cubic copper(I) nitride, +2.25% biaxial (001) strain at constant perpendicular cell length / DFT-HSE06 / average nearest-neighbor distance: 1.931 Å / shortest N nearest-neighbour distance: 1.909 Å / longest center-to-vertex distance in the N coordination polyhedron: 1.952 Å
ScZn2SbO6 in R3, +3.6% uniaxial strain along [0001], other dimensions held / DFT-r2SCAN / average nearest-neighbor distance: 2.006 Å / shortest Sc nearest-neighbour distance: 2.084 Å / longest center-to-vertex distance in the Sc coordination polyhedron: 2.197 Å
Ti₂GaN in R3m, at the lattice parameters of Ti₂AlN / DFT-r2SCAN / average nearest-neighbor distance: 2.262 Å / average distance from the Ga site to its 12 nearest neighbors: 2.897 Å
cubic diamond (carbon), under +2.25% shear between [001] and [110] / DFT-r2SCAN / average nearest-neighbor distance: 1.527 Å / shortest C nearest-neighbour distance: 1.527 Å / longest center-to-vertex distance in the C coordination polyhedron: 1.557 Å
Zn₂Ga₂O₅ in R3m, +3% biaxial (101̄0) strain at constant perpendicular cell length / DFT-HSE06 / average nearest-neighbor distance: 1.981 Å / shortest O nearest-neighbour distance: 1.861 Å / longest center-to-vertex distance in the O coordination polyhedron: 2.131 Å
Zn4GaSi in Pmmm, on the lattice of Zn4GaAl / DFT-r2SCAN / average nearest-neighbor distance: 2.656 Å / average distance from the Si site to its 12 nearest neighbors: 2.775 Å
gold difluoride in Cmce, uniaxial ε_[001] = +2%, ε⊥ = 0 / r2SCAN+D3(BJ) / average nearest-neighbor distance: 2.090 Å / shortest F nearest-neighbour distance: 2.090 Å / longest center-to-vertex distance in the F coordination polyhedron: 2.090 Å
ZrSiC2 in P63mc, -2.25% biaxial strain in the (0001) plane, other dimensions held / DFT-HSE06 / average nearest-neighbor distance: 1.947 Å / shortest C nearest-neighbour distance: 1.878 Å / longest center-to-vertex distance in the C coordination polyhedron: 2.086 Å
BaMgIn₃ in I4̄m2, +1% biaxial (001) strain at constant perpendicular cell length / DFT-r2SCAN / average nearest-neighbor distance: 3.094 Å / shortest Ba nearest-neighbour distance: 3.744 Å / longest center-to-vertex distance in the Ba coordination polyhedron: 3.987 Å
Ti₂Ga₃N₅ in Imm2, at the lattice parameters of Sc₂Ga₃N₅ / DFT-PBEsol / average nearest-neighbor distance: 1.994 Å / average distance from the Ti site to its 4 nearest neighbors: 2.021 Å
AuIn3P2Se2 in P-4m2, on the lattice of AgIn3P2Se2 / DFT-r2SCAN / average nearest-neighbor distance: 2.584 Å / average distance from the Au site to its 4 nearest neighbors: 2.615 Å
Sn₄SiGe₃ in Cm, uniaxial ε_[001] = +1%, ε⊥ = 0 / DFT-r2SCAN / average nearest-neighbor distance: 2.547 Å / shortest Sn nearest-neighbour distance: 2.627 Å / longest center-to-vertex distance in the Sn coordination polyhedron: 2.852 Å
Hg7S6Se in R3m, on the lattice of Cd7S6Se / DFT-r2SCAN / average nearest-neighbor distance: 2.551 Å / average distance from the Hg site to its 4 nearest neighbors: 2.562 Å
magnesium indium sulfide in P4̄2m, at the lattice parameters of MgIn₂Se₄ / DFT-HSE06 / average nearest-neighbor distance: 2.526 Å / average distance from the S site to its 3 nearest neighbors: 2.529 Å
Ca₂AlF₈ in C2/m, under +1.5% shear between [100] and [010] / DFT-r2SCAN / average nearest-neighbor distance: 1.978 Å / shortest F nearest-neighbour distance: 1.779 Å / longest center-to-vertex distance in the F coordination polyhedron: 2.372 Å
gallium vanadate in C2/m, at the lattice parameters of AlVO₄ / DFT-r2SCAN / average nearest-neighbor distance: 1.756 Å / average distance from the Ga site to its 6 nearest neighbors: 1.932 Å
In4GeBi2S in I-42m, on the lattice of In4GeSb2S / DFT-r2SCAN / average nearest-neighbor distance: 2.681 Å / average distance from the Bi site to its 4 nearest neighbors: 2.835 Å
KNaBa₂Br₆ in R3, +1.5% biaxial (0001) strain at constant perpendicular cell length / DFT-r2SCAN / average nearest-neighbor distance: 3.121 Å / shortest Ba nearest-neighbour distance: 3.215 Å / longest center-to-vertex distance in the Ba coordination polyhedron: 3.280 Å
Mg2NiO3 in Immm, -1.5% uniaxial strain along [100], other dimensions held / DFT-HSE06 / average nearest-neighbor distance: 2.075 Å / shortest Mg nearest-neighbour distance: 2.069 Å / longest center-to-vertex distance in the Mg coordination polyhedron: 2.095 Å
Ge₃SeS₅ in P3m1, at the lattice parameters of Pt₃SeS₅ / r2SCAN+D3(BJ) / average nearest-neighbor distance: 2.456 Å / average distance from the Ge site to its 6 nearest neighbors: 2.461 Å
zinc orthotitanate in Fd3̄m, at the lattice parameters of Zn₂HfO₄ / DFT-r2SCAN / average nearest-neighbor distance: 1.955 Å / average distance from the Ti site to its 4 nearest neighbors: 1.871 Å
Mg₂SrWO₆ in C2/m, at the lattice parameters of Cd₂SrWO₆ / DFT-r2SCAN / average nearest-neighbor distance: 2.024 Å / average distance from the Mg site to its 5 nearest neighbors: 2.154 Å
InAl4P5 in Imm2, +6.75% shear strain between [100] and [001] / DFT-r2SCAN / average nearest-neighbor distance: 2.368 Å / shortest Al nearest-neighbour distance: 2.348 Å / longest center-to-vertex distance in the Al coordination polyhedron: 2.430 Å
InGeTe₂ in R3̄m, uniaxial ε_[11̄00] = +1%, ε⊥ = 0 / DFT-r2SCAN / average nearest-neighbor distance: 3.031 Å / shortest Te nearest-neighbour distance: 3.007 Å / longest center-to-vertex distance in the Te coordination polyhedron: 3.123 Å
Au2SnGeTe4 in Fmm2, on the lattice of Ag2SnGeTe4 / DFT-r2SCAN / average nearest-neighbor distance: 2.714 Å / average distance from the Au site to its 4 nearest neighbors: 2.797 Å
zinc diarsenide in I4₁22, at the lattice parameters of CdAs₂ / DFT-r2SCAN / average nearest-neighbor distance: 2.549 Å / average distance from the Zn site to its 4 nearest neighbors: 2.722 Å
Te₄Sb₃AsCl₄ in Cm, -3% biaxial (001) strain at constant perpendicular cell length / rVV10 / average nearest-neighbor distance: 2.834 Å / shortest Te nearest-neighbour distance: 2.745 Å / longest center-to-vertex distance in the Te coordination polyhedron: 3.046 Å
TiIrRhCd in I4̄m2, at the lattice parameters of TiIrRhIn / DFT-r2SCAN / average nearest-neighbor distance: 2.741 Å / average distance from the Cd site to its 12 nearest neighbors: 2.822 Å
CdInPSe in R3m, -4.5% uniaxial strain along [0001], other dimensions held / DFT-r2SCAN / average nearest-neighbor distance: 2.529 Å / shortest P nearest-neighbour distance: 2.491 Å / longest center-to-vertex distance in the P coordination polyhedron: 2.530 Å
lutetium oxybromide in P4/nmm, at the lattice parameters of LaOBr / DFT-r2SCAN / average nearest-neighbor distance: 2.594 Å / average distance from the Lu site to its 4 nearest neighbors: 2.262 Å
CsKAuP in Ama2, at the lattice parameters of RbKAuP / DFT-r2SCAN / average nearest-neighbor distance: 2.880 Å / average distance from the Cs site to its 15 nearest neighbors: 3.727 Å
CsRbAgSb in Ama2, +3% biaxial strain in the (001) plane, other dimensions held / DFT-r2SCAN / average nearest-neighbor distance: 3.260 Å / shortest Ag nearest-neighbour distance: 2.718 Å / longest center-to-vertex distance in the Ag coordination polyhedron: 2.718 Å